DFT results

a (311)-oriented TaW surface (No. 227) (5.8 Å film) was studied in DFT-PBEsol, where its vacuum work function equals 4.07 eV.

Within PBEsol+DMFT, MnPd14Ag (No. 123) is found to have a long-time d-shell moment in the paramagnet (maximum over sites) of 4.186 μ_B and a largest equal-time local magnetic moment of any d shell of 4.253 μ_B.

Within HISS, MnAu5In (P4/mmm) is found to have a mean density of states in a window of roughly ±0.4 eV centred on EF of 0.285 states/eV per atom, a spin polarization near the Fermi level of -4.17 % and a highest spin moment of any atom of 4.670 μ_B.

Within r2SCAN+rVV10, a neutral La vacancy (14-fold site) in La9Co2Sn3 (P-3m1) (28-atom cell, from the pure elements) is found to have a formation energy E_f of 2.15 eV.

Within PET-OMat-S (machine-learned potential), Mg3CdHg4Se8 (No. 5) (remark: doubtful: it relaxed to a cell whose proportions differ from the given one's by over 8%) is found to have a bulk modulus B of 13 GPa.

a (110)-oriented YSc4 surface (No. 139) (7.0 Å film) was studied in r2SCAN+SOC, where its mean density of states in a window of roughly ±0.2 eV centred on EF equals 2.346 states/eV per atom.

Mo2CrRuN4 (No. 156) was studied in MS-B86bl, where its mean density of states in a window of roughly ±0.2 eV centred on EF equals 0.618 states/eV per atom.

The Zn_i (q = 0) defect in La2PdZn4Ga3 (No. 115) (30-atom cell, from the pure elements) was studied in DFT (r2SCAN), where its formation energy E_f equals 1.13 eV.

Within DFT-PBEsol, a (110)-oriented MnRuCoSi surface (No. 216) (8.1 Å film) is found to have a magnetization M of 0.93 Bohr magnetons per atom.

Within hybrid DFT (HSE06), the Ta_Y defect (next to 3 N) in Y8CN3 (No. 166) (1 in 32) is found to have a mean density of states in a window of roughly ±0.4 eV centred on EF of 0.513 states/eV per atom.

Within hybrid DFT (HSE06), a (010)-oriented MgZn4Se4Te surface (No. 44) (8.2 Å film) is found to have an electron affinity (EA) of 3.42 eV.

Within DFT-PBEsol, the (0001) surface of Au2Ga2Sb (P63/mmc) (19.2 Å film) is found to have a surface energy of 0.70 J/m^2.